With HSE06, we obtain for Pb<sub>2</sub>SnSTe<sub>2</sub> (I4/mmm) (pressurized to 4.5 GPa) a computed band gap of 0.29 eV.